Compound & Functional & Electronic dielectric permittivity ε$_{el}$ (r2SCAN meta-GGA) \\
\hline
alpha-NaFeO2-type SrHfN$_{2}$ & r2SCAN & 8.57 \\